DFT (PBE) predicts that a sheet of PbSnSe3 (+2.4% uniaxial strain in its plane, at right angles to a shortest lattice vector) has a DOS near E_F (about ±0.2 eV) of 0.338 states/eV per atom.
LDA (VWN) predicts that LiFeP (space group P4/nmm) has a DOS near E_F (about ±0.2 eV) of 0.508 states/eV per atom.
PW91 predicts that AlCu (space group P-1) has a DOS near E_F (about ±0.2 eV) of 0.215 states/eV per atom.
rev-vdW-DF2 gives Ti3Pt (space group Pm-3n) (-1.5% uniaxial strain along [111]) a DOS near E_F (about ±0.2 eV) of 1.215 states/eV per atom.
DFT (PBE) gives CoNiSi4 (space group R-3m) a DOS near E_F (about ±0.2 eV) of 0.172 states/eV per atom.
rSCAN gives LiPt6Pd (space group P4/mmm) (uniaxially strained by -3% along [001], zero transverse strain) a DOS near E_F (about ±0.2 eV) of 0.938 states/eV per atom.
DFT (PBEsol) gives NiCu2Zn (space group P4/mmm) a DOS near E_F (about ±0.2 eV) of 0.280 states/eV per atom.
DFT (PBE) gives ZrTaNbN3 (space group Imm2) (+0.5% uniaxial deformation along [100]) a DOS near E_F (about ±0.2 eV) of 0.384 states/eV per atom, a strain energy per atom of 0.310 meV per atom and a longitudinal stress in uniaxial tension (+) or compression (−) of 1.759 GPa.
DFT (PBEsol) predicts that Ru3SiGe4 (space group P3m1) (-2.25% biaxial strain in the (0001) plane) has a DOS near E_F (about ±0.2 eV) of 0.706 states/eV per atom, a strain energy per atom of 8.493 meV per atom and an average in-plane normal stress (+ tensile, − compressive) of -3.320 GPa.
DFT (PBE) gives TiNbGe4 (space group F222) (at 5 GPa) a DOS near E_F (about ±0.2 eV) of 0.339 states/eV per atom.
DFT (PBE) predicts that LaIrIn5 (space group P4/mmm) ((001) biaxial strain, ε_∥ = +1.6%, ε_⊥ = 0) has a DOS near E_F (about ±0.2 eV) of 0.340 states/eV per atom, a strain energy per atom of 6.187 meV per atom and an average in-plane normal stress (+ tensile, − compressive) of 2.382 GPa.
DFT (PBE) predicts that Fe2Co7Mn (space group P3m1) (remark: doubtful) has a DOS near E_F (about ±0.2 eV) of 1.159 states/eV per atom, a spin polarization near E_F of -31.52 % and a largest on-site spin moment of 2.402 Bohr magnetons.
DFT (PBE) predicts that MoSiC2 (space group R3m) (-1.2% isotropic strain within the (10-10) plane) has a DOS near E_F (about ±0.2 eV) of 0.407 states/eV per atom, a Fermi velocity averaged over the Fermi surface of 2.971 10⁵ m/s, a strain energy per atom of 4.395 meV per atom and an average in-plane normal stress (+ tensile, − compressive) of -4.878 GPa.
PBE+D3(BJ) predicts that bismuth disulfide (space group P-3m1) (remark: doubtful: it relaxed to a cell whose proportions differ from the given one's by over 8%) has a DOS near E_F (about ±0.2 eV) of 0.585 states/eV per atom, a Fermi velocity averaged over the Fermi surface of 5.984 10⁵ m/s and an energy relative to the C2/m phase of 234.3 meV per atom.
DFT (PBE) gives In2CO (space group P4/mmm) (+2% isotropic strain within the (001) plane) a DOS near E_F (about ±0.2 eV) of 0.160 states/eV per atom, a Fermi velocity averaged over the Fermi surface of 7.400 10⁵ m/s, a strain energy per atom of 6.693 meV per atom and an average in-plane normal stress (+ tensile, − compressive) of 3.930 GPa.
DFT (PBEsol) predicts that Ta3Ge (space group Pm-3n) (in the Ta3Sn lattice) has a DOS near E_F (about ±0.2 eV) of 1.102 states/eV per atom.